DFT results

compound	case	theory	remark	C_Q (e²qQ/h) of ⁶⁷Zn [MHz]	EFG asymmetry parameter η
a-InGaZnO4 (cooling rate 3 K/ps)	Zn atom (bonded to 4 O; 3.87 Å from the defect) at an O vacancy (charge 0; the missing O was bonded to 1 Ga and 3 Zn; nearest metals Ga at 1.6 Å, Zn at 1.8 Å, Zn at 1.8 Å, Zn at 3.1 Å and Ga at 3.4 Å)	r²SCAN	such values missed their lab check; a learned potential made the glass	10.6	0.71